substitutional Mo on Cu sites at the (112)[1-10] symmetric tilt grain boundary of θ-phase CuAl2, one solute atom per 0.83 nm²; PBEsol (remark: not checked against measurements; the fracture surfaces are metastable); Rice-Wang ΔW_sep per solute, no solute migration to a better surface site after cleavage (< 0 embrittling) 0.98 eV
Ga at the Σ7 (21-30)[0001] symmetric tilt grain boundary in hcp Ru, one solute atom per 0.61 nm²; r2SCAN (remark: only its sign was checked against measurements; the host has moments that may be an artifact); Rice-Wang ΔW_sep per solute, no solute migration to a better surface site after cleavage (< 0 embrittling) -0.88 eV; change in work of separation per unit area (solute left in its as-cleaved position) -0.23 J m-2
P substituting for Ru at the Σ7 (321)[-111] symmetric tilt grain boundary in CsCl-type RuAl, one solute atom per 1.00 nm²; RPBE (remark: not checked against measurements); change in Griffith work of interfacial separation per solute atom (Rice-Wang, negative if embrittling), solute at the energetically preferred site on either fracture surface -1.52 eV
Li at the Σ3 (111)[1-10] symmetric tilt grain boundary in fcc Cu, one solute atom per 0.66 nm²; RPBE (remark: only its sign in r2SCAN was checked against measurements); Rice-Wang ΔW_sep per solute, no solute migration to a better surface site after cleavage (< 0 embrittling) -0.19 eV